With r²SCAN, we obtain for AuCa4Rh (C2/c, no. 15) (remark: metallic, and in good metals electrons carry most of the heat) a bulk over shear modulus of 2.29, a longitudinal sound speed of 3.52 km/s, a transverse sound speed of 1.85 km/s, a mean sound speed of 2.07 km/s, a Debye temperature of 202 K and a minimum lattice thermal conductivity of 0.43 W/(m K).
Calculations on BaCeIO2 (Cmcm, no. 63) with r2SCAN+U yield an electron density of states mass of 1.5 m_e, an effective density of conduction states at 300 K of 4.7e+19 per cm³, a distance to the next conduction band of its spin of 0.04 eV, a hole density of states mass of 35 m_e, an effective density of valence states at 300 K of 5.1e+21 per cm³ and a distance to the next valence band of its spin of 2.75 eV.
Calculations on V2NiRh5 (I4/mmm) with r²SCAN yield a nearest neighbours (Ni–Rh) of 2.63 Å, a nearest neighbours (Rh–Rh) of 2.63 Å and a nearest neighbours (V–Rh) of 2.63 Å.
With r2SCAN+rVV10, we obtain for Rb3Mg2US6 (C2/m) an electrons per atom (filled shells, Rb 4p) of 6.0, a band centre from the valence band top (filled shells, Rb 4p) of -10.79 eV, an electrons per atom (filled shells, U 6d) of 2.6, an electrons per atom (filled shells, U 5f) of 2.8, a band centre from the valence band top (filled shells, U 5f) of -0.82 eV and an electrons per atom (filled shells, S 3p) of 5.0.
With r²SCAN, we obtain for Ba2Au3In6 (P-62m) a field gradient Vzz (Ba) of -2.44 ×10²¹ V/m², a field gradient's asymmetry (Ba) of 0.00, a quadrupole coupling size (Ba) of 13.9 MHz and a highest NQR line (Ba) of 6.95 MHz.
With r2SCAN+U, we obtain for Be2F8MoTl (R-3, no. 148) a hole mass (in the ab plane) of 22 m_e.
With r²SCAN, we obtain for MgHfNiCu (F-43m) a nearest neighbours (Hf–Ni) of 2.70 Å, a nearest neighbours (Mg–Cu) of 2.70 Å and a nearest neighbours (Mg–Ni) of 2.70 Å.
With r2SCAN+U, we obtain for InCr2F6 (C2) an elastic constant (C46) of -3.0 GPa.
Calculations on CoLaMg4 (Pmma, no. 51) with r²SCAN yield a magnetic moment of 0.00 μB per atom.
With r²SCAN, we obtain for Ca4PbSn (P4/mmm, no. 123) a formation energy of -0.73 eV per atom.
With r²SCAN, we obtain for MoNi3Pt12 (P4/mmm, no. 123) a states at the Fermi level per eV per atom of its element (Mo 4d) of 1.27, a states at the Fermi level per eV per atom of its element (Ni 3d) of 1.29 and a states at the Fermi level per eV per atom of its element (Pt 5d) of 0.89.
Calculations on MoN2V (P63/mmc, no. 194) with r²SCAN yield an elastic constant (C11) of 539 GPa, an elastic constant (C12) of 147 GPa, an elastic constant (C13) of 153 GPa, an elastic constant (C33) of 713 GPa and an elastic constant (C44) of 222 GPa.